Calculated properties

Within a mean-field microkinetic model on r2SCAN+rVV10//rev-vdW-DF2 (worse than guessing on published processes), thermal ALD of NiSi on Ni/Si-terminated NiSi(010) (axes b < a < c) from NiCl2, then SiH2Cl2 (doses: 10 Pa for 2 s then 100 Pa for 10 s, with 5 s purges) (remark: this model missed its lab check; growth may be false or begin too cold, as the functionals may put it too far downhill; growth from the precursor alone may be false; some by-products' volatility is assumed; saturation is unsure, as dense layers rebuild the surface; unlimited, CVD-like growth from an endless supply of gas, off the film's composition; the amount may depend on the film's assumed reach) is found to have a net Ni growth per cycle (400 °C) of 40 atoms/nm² and a net Si growth per cycle (400 °C) of 81 atoms/nm².

Within a mean-field microkinetic model on RPBE//rev-vdW-DF2 (worse than guessing on published processes), thermal ALD of Ni on Ni(111) from Ni(tmeda)Cl2, then O3, then H2 (doses: 10 Pa for 2 s then 100 Pa for 10 s then 100 Pa for 10 s, with 5 s purges, tmeda: tetramethylethylenediamine) (remark: this model missed its lab check; the model has no sink for the precursor's carbon, so any that stays limits growth; the precursor may be bound too weakly, as this method favours another spin; no growth of Ni, with solid C favoured; that may be false, as this functional puts deposition too far uphill) is found to have a net Ni growth per cycle (200 °C) of 0.00 atoms/nm².